Computed values

With r²SCAN, we obtain for the neutral tin vacancy in ordered SnSe0.5Te0.5 (R-3m, no. 166) (28-atom cell, from the pure elements) (remark: doubtful: it includes the strain energy of another functional's geometry) a formation enthalpy of 0.43 eV.